| compound | theory | remark | result |
|---|---|---|---|
| P63/mmc Al5C3N(0001) on R-3m GeSb2Te4(0001) | r2SCAN+rVV10 with HSE06 band edges | - | VBM of Al5C3N relative to GeSb2Te4 -0.334 eV; CBM of Al5C3N relative to GeSb2Te4 1.74 eV |
| orthorhombic Sr2PdO3(001) on cubic GaAs(110), lattice match 3 | r2SCAN+rVV10 with HSE06 band edges | - | VBM of Sr2PdO3 relative to GaAs 0.420 eV; CBM of Sr2PdO3 relative to GaAs 1.14 eV |
| rhombohedral NaTmS2(10-14) on cubic InP(110) | r2SCAN+rVV10 with HSE06 band edges | 4f levels left out | VBM of NaTmS2 relative to InP -1.24 eV; CBM of NaTmS2 relative to InP 0.546 eV |
| orthorhombic AlInN2(010) [wurtzite (10-10)] on orthorhombic YScO3(110) | r2SCAN+rVV10 with HSE06 band edges | - | VBM of AlInN2 relative to YScO3 2.00 eV; CBM of AlInN2 relative to YScO3 -1.79 eV |
| trigonal Hf2N2S(0001) on orthorhombic RuAs2(010) | r2SCAN+rVV10 with HSE06 band edges | - | VBM of Hf2N2S relative to RuAs2 -0.737 eV; CBM of Hf2N2S relative to RuAs2 0.0147 eV |
| rhombohedral NaYS2(0001) on orthorhombic K2PtS2(011), lattice match 2 | r2SCAN+rVV10 with HSE06 band edges | - | VBM of NaYS2 relative to K2PtS2 -1.15 eV; CBM of NaYS2 relative to K2PtS2 -0.377 eV |
| P3121 GeO2(10-11) on I-43d Bi4Ge3O12(100) | r2SCAN+rVV10 with HSE06 band edges | - | VBM of GeO2 relative to Bi4Ge3O12 -2.94 eV; CBM of GeO2 relative to Bi4Ge3O12 -2.09 eV |
| cubic Na2S(111) on orthorhombic SrSi6N8(010) | r2SCAN+rVV10 with HSE06 band edges | - | VBM of Na2S relative to SrSi6N8 -0.827 eV; CBM of Na2S relative to SrSi6N8 -1.68 eV |
| rhombohedral CuGaO2(01-12) on cubic AgI(100), lattice match 2 | r2SCAN+rVV10 with HSE06 band edges | - | VBM of CuGaO2 relative to AgI -0.490 eV; CBM of CuGaO2 relative to AgI -0.325 eV |
| trigonal MgCl2(0001) on monoclinic Te2O5(100), lattice match 3 | r2SCAN+rVV10 with HSE06 band edges | - | VBM of MgCl2 relative to Te2O5 0.629 eV; CBM of MgCl2 relative to Te2O5 4.30 eV |
| tetragonal Bi2O2Se(103) on cubic Si(110), lattice match 2 | r2SCAN+rVV10 with HSE06 band edges | - | VBM of Bi2O2Se relative to Si -0.114 eV; CBM of Bi2O2Se relative to Si -0.281 eV |
| P-3m1 HfSe2(0001) on Ibam SiS2(100) | r2SCAN+rVV10 with HSE06 band edges | - | VBM of HfSe2 relative to SiS2 1.19 eV; CBM of HfSe2 relative to SiS2 -1.68 eV |
| SiO2(100) (P4_12_12) on cubic BaSnO3(110) | r2SCAN+rVV10 with HSE06 band edges | - | VBM of SiO2 relative to BaSnO3 -1.29 eV; CBM of SiO2 relative to BaSnO3 3.68 eV |
| cubic CsCl(110) on cubic ZnSe(110) | r2SCAN+rVV10 with HSE06 band edges | - | VBM of CsCl relative to ZnSe -0.637 eV; CBM of CsCl relative to ZnSe 3.61 eV |
| cubic BaTe(100) on triclinic Mg2V2O7(010) | r2SCAN+rVV10 with HSE06 band edges | - | VBM of BaTe relative to Mg2V2O7 3.50 eV; CBM of BaTe relative to Mg2V2O7 1.32 eV |
| orthorhombic TlAgTe(100) on monoclinic As2Te3(100) | r2SCAN+rVV10 with HSE06 band edges | - | VBM of TlAgTe relative to As2Te3 0.335 eV; CBM of TlAgTe relative to As2Te3 0.549 eV |